Calculated properties

Within PBEsol+U, Ba2CrNbO6 (Fm-3m) (remark: not the ground state) is found to have a volume of 13.0 Å³/atom.
Within DFT-PBEsol, LiAgHgBr4 (I-4) is found to have a volume of 29.4 Å³/atom.